Compound	Symmetry	Case	experiment	Theory	Remark	Result
CsPdO6I	P312	neutral native Cs interstitial (Cs_{i}), 27-atom cell	-	r2SCAN	-	net spin moment of the cell 1 μB; largest spin moment on one atom 0.284 μB
Ca3MgCuSe5	Imm2	-	-	r2SCAN	doubtful: the cell and its end members may not have kept one structure	energy of mixing from Mg4CuSe5 and Ca4CuSe5 in the Immm structure 31.93 meV/atom
V4Al5	I4/mmm	-	-	v2-sregTM	-	density of states within about 0.2 eV of the Fermi level 0.622 states/eV per atom
GaAl3PSb3	R3m	-	-	PET-OMat-S (machine-learned potential)	-	volume 27.9 Å³/atom
TiWO5	Pmm2	Ti-site Ga (GaTi), 25% Ga	-	r2SCAN+D3(BJ)-ATM	-	theoretical widest gap near the Fermi level 0.754 eV; theoretical gap between filled and empty levels 0.000 eV
beta′-molybdenum trioxide	-	-	MoO3 (Pnma): formation enthalpy -755.3 kJ/mol (298 K)	WC	doubtful: it includes the strain energy of another functional's geometry	formation energy -2.08 eV/atom
Y2IrAl3	P63/mmc	Y-site Sc (ScY), 1 in 12	-	LDA	-	density of states within about 0.4 eV of the Fermi level 0.631 states/eV per atom
(0 1 0)-oriented RuSbP surface	Pmn21	11.1 Å film	-	r2SCAN	-	work function 4.44 eV
P4N6O	Pnnm	P-site As (AsP) (next to 4 N), 1 in 16	-	MS1	doubtful: it includes the strain energy of another functional's geometry	substitution energy 3.32 eV
Mn2FePtNi8	Cm	-	-	HSE12s	doubtful: the run may have ended in a false, metastable or unconverged electronic or spin state	net magnetic moment 1.68 μB/atom
D019 WIr3	P63/mmc	-	-	OFR2	-	density of states within about 0.4 eV of the Fermi level 0.568 states/eV per atom
TaMoS2Se2	P3m1	Se-site P (PSe) (site 1 of 4), 1 in 12	-	HISS	-	density of states within about 0.4 eV of the Fermi level 0.358 states/eV per atom
Co5NiGa6	Cmmm	(010) surface, 12.0 Å film	-	r2SCAN	doubtful: it includes the strain energy of another functional's geometry	surface energy 1.56 J/m2
(0 0 1)-oriented RuCoAl surface	Cmcm	8.5 Å film	-	PBEsol	-	density of states within about 0.2 eV of the Fermi level 1.148 states/eV per atom; spin polarisation near the Fermi level -27.25 %; largest spin moment on one atom 1.613 μB
La2PtGa	P21/m	(100) surface, 17.1 Å film	-	r2SCAN+SOC	-	density of states within about 0.2 eV of the Fermi level 0.858 states/eV per atom
Co4NiIn5	P4/mmm	(110) surface, 4.4 Å film	-	HSE12	-	theoretical band gap 0.00 eV
CaZnHf2N4	Cmcm	Ca-site Lu (LuCa), 1 in 4	-	r2SCAN	-	lattice constant a 3.247 Å; lattice constant b 10.82 Å; lattice constant c 11.23 Å; mean distance from the doped site to its 2 nearest neighbours 2.297 Å; change in volume per atom -1.409 %
(1 0 1)-oriented TaPd5Al4 surface	P4/mmm	8.7 Å film	-	HSE06	-	theoretical band gap 0.00 eV
MnFeSn4	I422	-	-	TM	doubtful: it includes the strain energy of another functional's geometry	formation energy -0.18 eV/atom
NaLiNb2Se4	P-3m1	(10-10) surface, 9.1 Å film	-	r2SCAN	-	mean distance to the nearest neighbour 2.630 Å; distance between the film's outermost nuclei 8.499 Å; shortest distance between two atoms 2.560 Å
(0 1 0)-oriented Cu2HgGeSTe3 surface	Cm	8.5 Å film	-	SCAN+rVV10	-	ionization energy 5.24 eV
Sc2CrF8	C2/m	(110) surface, 10.2 Å film	-	r2SCAN	-	largest spin moment on one atom 3.266 μB
Ta3NbW2C3	P3m1	neutral missing W atom (VW) (site 1 of 2), 36-atom cell, from the pure elements	-	PBEsol	-	formation energy 2.97 eV
CaFe4Al8	I4/mmm	neutral Fe vacancy, 26-atom cell, from the pure elements	-	vdW-DF-cx	doubtful: it includes the strain energy of another functional's geometry	formation energy 1.85 eV